Calculated properties

Task: estimate the DD-r²SCANH result for Na<sub>3</sub>Sr<sub>3</sub>AsSb<sub>2</sub> in P-62m.
Answer: theoretical E<sub>gap</sub> 2.11 eV

Q: What does BEEF-vdW give for LuZrCu2Ga2 in P-6m2, #187?
A: The theoretical E<sub>gap</sub> is 0.00 eV.